Simulation summary

formula  theory  remark  result
GaSb(001) with a TaN overlayer  r²SCAN with HSE06 band edges  this method failed a lab check: a barrier's change between two contacts on one III–V crystal; this method failed a lab check: a barrier's change between two nitrides or other such compounds on Si or Ge  n-type SBH 0.551 eV; p-type SBH -0.0135 eV
La2Si2O7(011) [P2_1/c] contacted by Pd2B(101) [Pnnm]  r²SCAN+rVV10 with HSE06 band edges  this method failed a lab check: a barrier's change between two metals on one substrate  n-type SBH 4.11 eV; p-type SBH 2.84 eV
TiO2(112) [I4_1/amd] contacted by HfMo2(100) [Fd-3m]  r²SCAN+rVV10 with HSE06 band edges  this method failed a lab check: a barrier's change between two metals on one substrate  n-type SBH 0.143 eV; p-type SBH 3.45 eV
ScAlN2(010) [Pmc2_1] [wurtzite (10-10)] contacted by W(100) [Pm-3n]  r²SCAN+rVV10 with HSE06 band edges  this method failed a lab check: a barrier's change between two metals on one substrate  n-type SBH 1.81 eV; p-type SBH 2.40 eV
CuAlO2(01-12) [R-3m] contacted by Ti3InN(100) [Pm-3m]  r²SCAN+rVV10 with HSE06 band edges  this method failed a lab check: a barrier's change between two metals on one substrate  n-type SBH 1.06 eV; p-type SBH 2.43 eV
ZnSiO3(100) [C2/c] contacted by Ag(111) [Fm-3m]  r²SCAN+rVV10 with HSE06 band edges  this method failed a lab check: a barrier's change between two metals on one substrate  n-type SBH 2.35 eV; p-type SBH 3.20 eV
Cu2ZnSnS4(100) [I-4] contacted by LaRh2(100) [Fd-3m]  r²SCAN+rVV10 with HSE06 band edges  this method failed a lab check: a barrier's change between two metals on one substrate  n-type SBH 0.499 eV; p-type SBH 0.831 eV
Ba3SiO5(001) [I4/mcm] contacted by Mo(100) [Im-3m]  r²SCAN+rVV10 with HSE06 band edges  this method failed a lab check: a barrier's change between two metals on one substrate  n-type SBH 2.47 eV; p-type SBH 2.47 eV
MgAl2O4(110) [Fd-3m] contacted by YB2(11-20) [P6/mmm]  r²SCAN+rVV10 with HSE06 band edges  this method failed a lab check: a barrier's change between two metals on one substrate  n-type SBH 2.57 eV; p-type SBH 4.70 eV
Si3N4(10-10) [P6_3/m] contacted by CaAg(001) [Cmcm]  r²SCAN+rVV10 with HSE06 band edges  this method failed a lab check: a barrier's change between two metals on one substrate  n-type SBH 3.67 eV; p-type SBH 2.12 eV
Pm-3m VIr3(111) on P63/mmc BaAgSb(0001)  r²SCAN+rVV10 with HSE06 band edges  this method failed a lab check: a barrier's change between two metals on one substrate  n-type SBH 0.852 eV; p-type SBH -0.497 eV
ScN(100) [Fm-3m] contacted by Pd(100) [Fm-3m]  r²SCAN+rVV10 with HSE06 band edges  this method failed a lab check: a barrier's change between two metals on one substrate  n-type SBH 0.297 eV; p-type SBH 0.626 eV
FeSi(100) [P2_13] contacted by IrO2(110) [P4_2/mnm]  r²SCAN+rVV10 with HSE06 band edges  this method failed a lab check: a barrier's change between two metals on one substrate  n-type SBH 0.795 eV; p-type SBH 0.660 eV
Ge(110) with an Y overlayer  r²SCAN with HSE06 band edges  -  n-type SBH 0.604 eV; p-type SBH 0.0487 eV
GdScO3(100) [Pnma] contacted by Yb(110) [Fm-3m]  r²SCAN+rVV10 with HSE06 band edges  this method failed a lab check: a barrier's change between two metals on one substrate; 4f levels left out  n-type SBH 1.88 eV; p-type SBH 4.40 eV
WSe2(0001) [P6_3/mmc] contacted by Ni3Ge(111) [Pm-3m]  r²SCAN+rVV10 with HSE06 band edges  this method failed a lab check: a barrier's change between two metals on one substrate  n-type SBH 0.577 eV; p-type SBH 0.839 eV
BaTiO3(11-20) [R3m] contacted by TaN(10-10) [P-62m]  r²SCAN+rVV10 with HSE06 band edges  this method failed a lab check: a barrier's change between two metals on one substrate  n-type SBH 0.248 eV; p-type SBH 3.42 eV
Au(110)/antimonene monolayer  r²SCAN+rVV10 with HSE06 band edges  this method failed a lab check: a barrier's change between two contacts, against spectra  n-type SBH 0.751 eV; p-type SBH 0.718 eV
CdZnTe2(110) with a Eu overlayer  r²SCAN with HSE06 band edges  this method failed a lab check: a barrier's change between two contacts on one III–V crystal; this method failed a lab check: a barrier's change between two nitrides or other such compounds on Si or Ge  n-type SBH 0.0500 eV; p-type SBH 1.43 eV
K2PtCl6(110) [Fm-3m] contacted by NiAl(110) [Pm-3m]  r²SCAN+rVV10 with HSE06 band edges  this method failed a lab check: a barrier's change between two metals on one substrate  n-type SBH 0.680 eV; p-type SBH 2.24 eV
Cmcm TiSi2(021) on R-3m TlErS2(0001)  r²SCAN+rVV10 with HSE06 band edges  this method failed a lab check: a barrier's change between two metals on one substrate; 4f levels left out  n-type SBH 1.43 eV; p-type SBH 0.378 eV
Sr3Ti2O7(001) [I4/mmm] contacted by Ag(100) [Fm-3m]  r²SCAN+rVV10 with HSE06 band edges  this method failed a lab check: a barrier's change between two metals on one substrate  n-type SBH 1.15 eV; p-type SBH 2.31 eV
Fm-3m VN(100) on P63/mmc BN(0001)  r²SCAN+rVV10 with HSE06 band edges  this method failed a lab check: a barrier's change between two metals on one substrate  n-type SBH 2.20 eV; p-type SBH 3.32 eV
InGaAs2(001) with a Ti overlayer  r²SCAN with HSE06 band edges  this method failed a lab check: a barrier's change between two contacts on one III–V crystal; this method failed a lab check: a barrier's change between two nitrides or other such compounds on Si or Ge  n-type SBH -0.191 eV; p-type SBH 0.710 eV
RuS2(100) [Pa-3] contacted by Au(100) [Fm-3m]  r²SCAN+rVV10 with HSE06 band edges  this method failed a lab check: a barrier's change between two metals on one substrate  n-type SBH 0.251 eV; p-type SBH 1.50 eV
BPO4(100) [I-4] contacted by RuAl(100) [Pm-3m]  r²SCAN+rVV10 with HSE06 band edges  this method failed a lab check: a barrier's change between two metals on one substrate  n-type SBH 1.85 eV; p-type SBH 7.79 eV
InGa3N4(010) [Cm] [wurtzite (11-20)] contacted by NbPd3(001) [I4/mmm]  r²SCAN+rVV10 with HSE06 band edges  this method failed a lab check: a barrier's change between two metals on one substrate  n-type SBH 0.215 eV; p-type SBH 1.97 eV
BaSrTi2O6(110) [I4mm] [perovskite (100)] contacted by Cu(100) [Fm-3m], fit 2  r²SCAN+rVV10 with HSE06 band edges  this method failed a lab check: a barrier's change between two metals on one substrate  n-type SBH 0.169 eV; p-type SBH 3.14 eV
TiAl(101) coating on Hf-terminated orthorhombic perovskite-type SrHfO3(010)  r²SCAN+rVV10 with HSE06 band edges  -  n-type SBH 1.88 eV
Pm-3m CoGa(110) on P21/c NdS2(010)  r²SCAN+rVV10 with HSE06 band edges  this method failed a lab check: a barrier's change between two metals on one substrate; 4f levels left out  n-type SBH -0.121 eV; p-type SBH 1.14 eV
Fm-3m Al(111) on Pna21 ZnGeN2(100)  r²SCAN+rVV10 with HSE06 band edges  this method failed a lab check: a barrier's change between two metals on one substrate  n-type SBH 1.01 eV; p-type SBH 2.26 eV
GaSe(0001) [P6_3/mmc] contacted by IrO2(110) [P4_2/mnm]  r²SCAN+rVV10 with HSE06 band edges  this method failed a lab check: a barrier's change between two metals on one substrate  n-type SBH 1.91 eV; p-type SBH -0.113 eV